When the (0001) surface of NiSe (P63/m) (7.5 Å film) is calculated with r2SCAN+rVV10, the surface energy is 0.50 J/m2.
When orthorhombic GeNiTa(001) (Pnma, No. 62) (slab thickness = 7.1 Å) is calculated with PBEsol, the surface energy is 2.67 J/m2.
When the (11-20) surface of TiAgIn (P63/mmc) (9.3 Å film) is calculated with r2SCAN+D3(BJ), the surface energy is 1.50 J/m2.
We ran HSE06 on the (10-11) surface of Y2Se3 (R-3c) (5.9 Å film) and found that its surface energy is 0.57 J/m2.
When tetragonal InPt2Ti2(100) (P4/mbm, No. 127) (slab thickness = 7.4 Å) is calculated with r2SCAN, the surface energy is 1.97 J/m2.
We ran LDA on the (10-10) surface of Y3NiCu2Al3 (P-62m) (18.0 Å film) (remark: doubtful: it includes the strain energy of another functional's geometry) and found that its surface energy is 1.78 J/m2.
We ran r2SCAN on the (10-10) surface of BaCa6 (R-3) (9.5 Å film) (remark: doubtful: it includes the strain energy of another functional's geometry) and found that its surface energy is 0.49 J/m2.
We ran EAM (force field) on orthorhombic CoNi(100) (Pnma, No. 62) (slab thickness = 8.5 Å) and found that its surface energy is 1.97 J/m2.
When monoclinic BaO6Ta2(010) (C2/m, No. 12) (slab thickness = 7.8 Å) is calculated with HSE06, the surface energy is 0.73 J/m2.
When hexagonal Ga3Ge2NiSc3(10-10) (P-62m, No. 189) (slab thickness = 5.7 Å) is calculated with PBEsol, the surface energy is 1.25 J/m2.
We ran HSE06 on orthorhombic Cd2MgSSe2(100) (Imm2, No. 44) (slab thickness = 12.6 Å) and found that its surface energy is 0.39 J/m2.
When tetragonal Mg4O5V(001) (I4/m, No. 87) (slab thickness = 8.5 Å) is calculated with r2SCAN+D3(BJ)-ATM (remark: not the ground state), the surface energy is 1.34 J/m2.
When tetragonal MoTi4(101) (I4/m, No. 87) (slab thickness = 8.7 Å) is calculated with SCAN+rVV10 (remark: doubtful: it includes the strain energy of another functional's geometry), the surface energy is 2.51 J/m2.
When rhombohedral SSc2Te(11-20) (R3m, No. 160) (slab thickness = 3.8 Å) is calculated with r2SCAN, the surface energy is 0.79 J/m2.
When the (001) surface of MgIn2 (C2/c) (20.6 Å film) is calculated with PBEsol, the surface energy is 0.63 J/m2.
We ran PBEsol+D3(BJ) on the (100) surface of Ba5SSe4 (Immm) (4.6 Å film) (remark: doubtful: it includes the strain energy of another functional's geometry) and found that its surface energy is 0.72 J/m2.
When tetragonal CrCuO3SSr2(100) (P4/nmm, No. 129) (slab thickness = 5.8 Å) is calculated with PET-OMat-S (machine-learned potential), the surface energy is 0.83 J/m2.
We ran r2SCAN on tetragonal BiCu2Sc2(101) (P4/mbm, No. 127) (slab thickness = 5.0 Å) and found that its surface energy is 1.31 J/m2.
We ran HSE06 on tetragonal GaSb(100) (I-4m2, No. 119) (slab thickness = 5.5 Å) (remark: doubtful: it includes the strain energy of another functional's geometry) and found that its surface energy is 0.21 J/m2.
We ran HSE06 on monoclinic Al3As2P(100) (C2, No. 5) (slab thickness = 5.9 Å) and found that its surface energy is 0.94 J/m2.
We ran r2SCAN on tetragonal Fe4NiPd4(110) (I4/mmm, No. 139) (slab thickness = 11.4 Å) (remark: doubtful: it includes the strain energy of another functional's geometry) and found that its surface energy is 1.98 J/m2.
When tetragonal AgIn4La5(101) (P4/mmm, No. 123) (slab thickness = 10.9 Å) is calculated with r2SCAN+SOC (remark: doubtful: it includes the strain energy of another functional's geometry), the surface energy is 1.07 J/m2.
When tetragonal Ir8V(110) (I4/mmm, No. 139) (slab thickness = 11.4 Å) is calculated with PBEsol, the surface energy is 3.19 J/m2.
When tetragonal CoCuLuP2(100) (I-4m2, No. 119) (slab thickness = 7.5 Å) is calculated with LDA (remark: doubtful: it includes the strain energy of another functional's geometry), the surface energy is 1.79 J/m2.
When the (101) surface of ScTiP (P4/nmm) (13.1 Å film) is calculated with rev-vdW-DF2 (remark: doubtful: it includes the strain energy of another functional's geometry), the surface energy is 2.31 J/m2.
We ran HSE06 on the (010) surface of SrMn2F6 (C2/m) (4.1 Å film) (remark: not the ground state) and found that its surface energy is 0.38 J/m2.
When tetragonal AgMgSn2Sr(100) (I-4m2, No. 119) (slab thickness = 9.2 Å) is calculated with PET-OMAD-S (machine-learned potential), the surface energy is 0.73 J/m2.
When tetragonal CuPtSc(100) (I4mm, No. 107) (slab thickness = 6.7 Å) is calculated with PET-OMat-S (machine-learned potential), the surface energy is 1.61 J/m2.
When monoclinic Ag2CdS3SiTe(010) (Cm, No. 8) (slab thickness = 11.8 Å) is calculated with PET-OMat-S (machine-learned potential), the surface energy is 0.25 J/m2.
When orthorhombic Hg4Se2Te3Zn(100) (Imm2, No. 44) (slab thickness = 4.4 Å) is calculated with PBEsol, the surface energy is 0.17 J/m2.
When the (100) surface of Nb8In (I4/mmm) (19.7 Å film) is calculated with PET-OMAD-S (machine-learned potential), the surface energy is 2.49 J/m2.
When monoclinic HfN2Ti(100) (C2/m, No. 12) (slab thickness = 9.3 Å) is calculated with r2SCAN, the surface energy is 2.82 J/m2.